HfSiC2(11-20) slab (P3m1, trigonal), 8.3 Å thick film; DFT (r2SCAN) (remark: doubtful: it includes the strain energy of another functional's geometry); specific surface energy 1.59 J/m^2
Cd2PI(11-20) slab (P3m1, trigonal), 8.7 Å thick film; DFT (PBEsol); specific surface energy 0.25 J/m^2
HfZrN2(110) slab (P4/mmm, tetragonal), 6.8 Å thick film; DFT (PBEsol) (remark: doubtful: it includes the strain energy of another functional's geometry); specific surface energy 1.70 J/m^2
GaAl2P2As(010) slab (Imm2, orthorhombic), 5.9 Å thick film; DFT-LDA (remark: doubtful: it includes the strain energy of another functional's geometry); specific surface energy 1.04 J/m^2
zinc orthosilicate(010) slab (Pbam, orthorhombic), 14.1 Å thick film; DFT (PBE) (remark: doubtful: it includes the strain energy of another functional's geometry); specific surface energy 0.95 J/m^2
In3P2Sb (I-4m2), (100) surface, 6.5 Å film; DFT-LDA (remark: doubtful: it includes the strain energy of another functional's geometry); specific surface energy 0.69 J/m^2
WMo6(110) slab (C2/m, monoclinic), 8.7 Å thick film; EAM (force field); specific surface energy 2.43 J/m^2
gamma titanium monoaluminide(110) slab, 11.9 Å thick film; EAM (force field); specific surface energy 1.18 J/m^2
trigonal lithium metaniobate(11-20) slab, 5.2 Å thick film; WC (remark: doubtful: it includes the strain energy of another functional's geometry); specific surface energy 1.08 J/m^2
BaTeS2(100) slab (P-421m, tetragonal), 14.4 Å thick film; DFT (r2SCAN); specific surface energy 0.36 J/m^2
vanadium(IV) oxide(R), (001) facet, 5.6 Å thick film; PET-OMat-S (machine-learned potential); specific surface energy 1.23 J/m^2
CuNbO3 (R-3c), (11-20) surface, 10.3 Å film; DFT (PBE) (remark: doubtful: it includes the strain energy of another functional's geometry); specific surface energy 0.52 J/m^2
orthorhombic Ni3Sn2(100) slab, 14.1 Å thick film; DFT (PBEsol); specific surface energy 1.61 J/m^2
orthorhombic tridymite (silicon(IV) oxide) (C2221, orthorhombic), (110) facet, 13.2 Å thick film; DFT-LDA (remark: doubtful: it includes the strain energy of another functional's geometry); specific surface energy 1.95 J/m^2 [measured: SiO2 (amorphous): mean surface energy = 0.259 J/m² (296 K, surface enthalpy, dried precipitated silica gel, heat of solution calorimetry)]
Au2CuSn3(10-10) slab (P-3m1, trigonal), 11.1 Å thick film; PET-MAD-S 1.6 (machine-learned potential); specific surface energy 0.75 J/m^2
Sn2F3I(110) slab (Cmcm, orthorhombic), 12.2 Å thick film; PBEsol+D3; specific surface energy 0.35 J/m^2
rock-salt scandium monosulphide(001) slab, 10.3 Å thick film; DFT (PBEsol); specific surface energy 0.65 J/m^2
ThCr2Si2-type ScCo2Si2(100) slab, 7.5 Å thick film; PET-OMat-S (machine-learned potential); specific surface energy 2.25 J/m^2
Ni3Ga (Pm-3m), (111) surface, 4.1 Å film; MACE-MPA-0 (machine-learned potential); specific surface energy 1.58 J/m^2
Mg4ZnO5(110) slab (I4/m, tetragonal), 4.7 Å thick film; DFT (PBE) (remark: doubtful: it includes the strain energy of another functional's geometry); specific surface energy 1.74 J/m^2
FeSi-type cobalt monosilicide(001) slab, 11.1 Å thick film; PET-OMat-S (machine-learned potential); specific surface energy 1.88 J/m^2
CoCuAs4(110) slab (P-1, triclinic), 5.8 Å thick film; PET-OMat-S (machine-learned potential); specific surface energy 0.38 J/m^2
hafnium titanate(100) slab (Pmn21, orthorhombic), 7.8 Å thick film; DFT (PBE); specific surface energy 0.48 J/m^2
CdZnSeTe(11-20) slab (R3m, rhombohedral), 19.7 Å thick film; Stillinger-Weber (force field); specific surface energy 0.75 J/m^2